First-principles data

[rev-vdW-DF2] Mo(CH3NCH2)(N(CH3)2)3 adsorbed on Mo/Si-terminated tetragonal MoSi2(110): net Bader charge on the adsorbate = -0.85 e, work function change on adsorption (one adsorbate per 1.61 nm²) = -0.91 eV, highest harmonic wavenumber of the adsorbate = 3029 cm-1
[rev-vdW-DF2] CH3C(CH3)NCCH2 adsorbed on Ni/Si-terminated NiSi(010) (axes b < a < c): net Bader charge on the adsorbate = -1.75 e, work function change on adsorption (one adsorbate per 1.16 nm²) = -0.32 eV, highest harmonic wavenumber of the adsorbate = 3008 cm-1
[rev-vdW-DF2] SiH2I2 adsorbed on Si-terminated Mo3Si(110) precovered with 5.9 I per nm², 1.35 nm² cell: net Bader charge on the adsorbate = 0.01 e, work function change on adsorption = -0.04 eV, highest harmonic wavenumber of the adsorbate = 2192 cm-1
[rev-vdW-DF2] H adatom on CH3O-precovered, Al-terminated Al3Ta(110) (8.6 CH3O per nm²), 1.4 nm² cell (remark: the layer has a lower arrangement that the search missed): net Bader charge on the adsorbate = -0.61 e, work function change on adsorption = -0.03 eV, highest harmonic wavenumber of the adsorbate = 1653 cm-1
[rev-vdW-DF2] CH3CCH2 on the θ-CuAl2(101) surface terminated by Al and Cu: net Bader charge on the adsorbate = -0.76 e, work function change on adsorption (one adsorbate per 1.41 nm²) = -0.26 eV, highest harmonic wavenumber of the adsorbate = 3055 cm-1
[rev-vdW-DF2] HCO adsorbed on Rh(211) precovered with 1.7 (MeCp) per nm², 1.78 nm² cell (remark: the layer rearranges into a lower form than its reference): net Bader charge on the adsorbate = -0.33 e, work function change on adsorption = 0.01 eV, highest harmonic wavenumber of the adsorbate = 2810 cm-1
[rev-vdW-DF2] SiH3SiH2 on Ru/Si-terminated CsCl-type RuSi(110) precovered with 12.3 F atoms per square nanometre, 0.97 nm² cell (remark: the surface itself rearranges; the layer rearranges into a lower form than its reference; a pose with a barely broken bond is lower; an adsorbate has partly split; an adsorbed state may be short-lived; the layer has a lower arrangement that the search missed; may include a further rebuilding of the surface): net Bader charge on the adsorbate = 0.72 e, work function change on adsorption = -0.63 eV, highest harmonic wavenumber of the adsorbate = 2217 cm-1
[r2SCAN+rVV10] HNMe2 adsorbed on hydroxylated MgO(111), with 13.1 bridging OH per nm², coverage 1.09 per nm², intact: net Bader charge on the adsorbate = -0.02 e, vacuum level shift on adsorption = 0.40 eV